Li substituting for Zn in W2Rh9Zn in P4/mmm (1 in 4) was studied in r²SCAN, where its lattice constant a equals 3.829 angstrom, its lattice parameter c equals 11.42 angstrom, its average distance from the dopant site to its 12 nearest neighbors equals 2.727 angstrom and its relative change in mean atomic volume equals -0.186 %.
Within r²SCAN, L10 IrTa is found to have a DOS within ~0.2 eV of E<sub>F</sub> of 0.701 states/eV per atom and a mean Fermi velocity ⟨v<sub>F</sub>⟩ of 6.607 10⁵ m/s.
Within GGA-PBEsol, a neutral Se interstitial in Sc4CSe3 in Cmmm (32-atom cell) is found to have a DOS within ~0.4 eV of E<sub>F</sub> of 0.342 states/eV per atom.
A (110) slab of Sn<sub>2</sub>Pd<sub>2</sub>La in C2/m (film thickness 13.0 Å) was studied in vdW-DF-C09, where its E<sub>vac</sub> − E<sub>F</sub> equals 4.34 eV.
BiIrY in P31m was studied in r²SCAN, where its lattice constant a equals 7.610 angstrom and its lattice parameter c equals 4.018 angstrom.
Within MACE-MPA-0 (machine-learned potential), Ga<sub>2</sub>Cu<sub>3</sub>NiHf<sub>2</sub> in P3m1 (remark: without LO-TO splitting) is found to have a highest-frequency Γ mode without LO–TO splitting of 223 cm⁻¹.
Vanadium incorporated on the tantalum sublattice (site 2 of 2) in 6R-tantalum disulfide (1 in every 8 substituted) was studied in LDA, where its DOS within ~0.4 eV of E<sub>F</sub> equals 0.536 states/eV per atom, its spin polarization near the Fermi level equals -2.62 %, its total magnetization of the cell equals 1.093 μ_B and its largest atomic spin magnetic moment equals 0.795 μ_B.
AlCuPt<sub>2</sub> in P4/mmm was studied in GGA-PBEsol, where its DOS within ~0.4 eV of E<sub>F</sub> equals 0.213 states/eV per atom.
Within HSE, Ru<sub>3</sub>Te<sub>8</sub> in R-3 is found to have a calculated maximum bandgap in the neighbourhood of the Fermi energy of 0.201 eV and a calculated HOMO-LUMO gap of 0.000 eV.
Within SevenNet-0 (machine-learned potential), a neutral N vacancy (next to 3 Al and 1 Sc) in Sc2Al3N5 in Imm2 (50-atom cell, from the pure elements) is found to have a formation enthalpy of 4.08 eV.
Hf substituting for Sb in chalcostibite CuSbS2 in Pnma (1 in 8) was studied in r2SCAN+rVV10, where its calculated maximum bandgap in the neighbourhood of the Fermi energy equals 0.324 eV and its calculated HOMO-LUMO gap equals 0.000 eV. When CuSbS2 (Pnma) is measured, the band gap is 1.5 eV (direct, p-type).
Sb<sub>Al</sub> in aluminum (Al) in I4/mmm (1 in every 36 substituted) was studied in HSE, where its DOS within ~0.4 eV of E<sub>F</sub> equals 0.349 states/eV per atom.
Within r²SCAN, P<sub>Sb</sub> in In<sub>2</sub>AgAu<sub>7</sub>Sb<sub>2</sub> in I4/mmm (1 in every 4 substituted) is found to have a DOS within ~0.4 eV of E<sub>F</sub> of 0.379 states/eV per atom.
A (10-10) slab of Ga<sub>2</sub>ZnAu<sub>2</sub>La in P-3m1 (film thickness 11.4 Å) was studied in r²SCAN, where its avg. NN distance r<sub>NN</sub> equals 2.684 angstrom, its slab thickness between the outermost nuclei equals 10.15 angstrom and its shortest interatomic contact equals 2.466 angstrom.
A (010) slab of RbGeF<sub>2</sub>Cl in P2<sub>1</sub>/m (film thickness 12.0 Å) was studied in SG4 (remark: doubtful: it includes the strain energy of another functional's geometry), where its E<sub>surf</sub> equals 0.10 J/m^2.
Within PET-OMat-S (machine-learned potential), Zn<sub>4</sub>Cd<sub>6</sub>Sr in P-6m2 is found to have a cell volume per atom of 22.0 Å^3/atom.
Ti<sub>Cr</sub> in Cr<sub>2</sub>W in Fd-3m (1 in every 16 substituted) was studied in PBEsol+DMFT, where its maximum dynamically screened moment of a d shell in the paramagnetic state equals 0.266 μ_B and its maximum equal-time d-shell moment equals 1.949 μ_B.
A (0001) slab of Co<sub>2</sub>Fe<sub>2</sub>Ge in R-3m (film thickness 8.2 Å) was studied in HSE, where its DOS within ~0.2 eV of E<sub>F</sub> equals 0.365 states/eV per atom, its spin polarization near the Fermi level equals -44.14 % and its largest atomic spin magnetic moment equals 3.321 μ_B.
Within r²SCAN, the (11-20) surface of CoPtNiAl in R3m (4.0 Å film) is found to have a DOS within ~0.2 eV of E<sub>F</sub> of 0.599 states/eV per atom, a spin polarization near the Fermi level of -30.74 % and a largest atomic spin magnetic moment of 1.896 μ_B.
Within r2SCAN+SOC, As<sub>Te</sub> (site 2 of 3) in HgIn<sub>4</sub>Te<sub>3</sub> in P2/c (1 in every 12 substituted) is found to have a DOS within ~0.4 eV of E<sub>F</sub> of 0.353 states/eV per atom.
The (100) surface of Nb2Au in P4/nmm (8.4 Å film) was studied in r²SCAN, where its avg. NN distance r<sub>NN</sub> equals 2.729 angstrom, its slab thickness between the outermost nuclei equals 6.906 angstrom and its shortest interatomic contact equals 2.632 angstrom.
V<sub>Ru</sub><sup>×</sup> in IrRuMoO<sub>6</sub> in P3m1 (36-atom cell, chemical potentials of the pure elements) was studied in GGA-PBEsol, where its formation enthalpy equals 0.88 eV.
Within optB88-vdW, V<sub>Cu</sub><sup>×</sup> (next to 8 Pt and 4 Ru) in AlCu<sub>2</sub>Pt<sub>4</sub>Ru in P4/mmm (32-atom cell, chemical potentials of the pure elements) (remark: doubtful: it includes the strain energy of another functional's geometry) is found to have a formation enthalpy of 1.22 eV.
A (10-10) slab of NaKRbSb in P-3m1 (film thickness 9.7 Å) was studied in HISS, where its calculated minimum direct energy gap equals 0.482 eV.
Within evGW@r2SCAN, B<sub>i</sub><sup>×</sup> in RuTiO<sub>3</sub> in R-3 (40-atom host supercell) is found to have a calculated maximum bandgap in the neighbourhood of the Fermi energy of 0.829 eV and a calculated HOMO-LUMO gap of 0.829 eV.
Hf<sub>Ti</sub> in Al<sub>2</sub>NiRu<sub>2</sub>Ti in P4mm (1 in every 4 substituted) was studied in HSE, where its DOS within ~0.4 eV of E<sub>F</sub> equals 0.261 states/eV per atom.
A (010) slab of Ni<sub>2</sub>GeSi in Pmc2<sub>1</sub> (film thickness 16.9 Å) was studied in GGA-PBEsol, where its DOS within ~0.2 eV of E<sub>F</sub> equals 0.427 states/eV per atom.
Within r²SCAN, Mo<sub>3</sub>WP<sub>6</sub>As<sub>2</sub> in Cm is found to have a θ<sub>D</sub> from elastic constants of 558.8 K.
Ni<sub>3</sub>Pd<sub>3</sub>Fe<sub>2</sub> in Pmmm was studied in GGA-PBEsol, where its DOS within ~0.4 eV of E<sub>F</sub> equals 0.919 states/eV per atom, its spin polarization near the Fermi level equals -60.35 % and its largest atomic spin magnetic moment equals 3.120 μ_B.
Within r²SCAN, V<sub>Si</sub><sup>×</sup> (site 1 of 2) in MoW<sub>3</sub>Si<sub>2</sub>C<sub>6</sub> in P3m1 (48-atom cell, chemical potentials of the pure elements) is found to have a formation enthalpy of 4.14 eV.
A (010) slab of SnSeTe in Pnma (film thickness 4.0 Å) was studied in MS-B86bl (remark: doubtful: it includes the strain energy of another functional's geometry), where its E<sub>surf</sub> equals 0.16 J/m^2.
Within SCAN+rVV10, AuAg<sub>3</sub>Ca<sub>2</sub>Si<sub>2</sub>S<sub>8</sub> in P2 is found to have a CBM effective mass of 0.63 mₑ.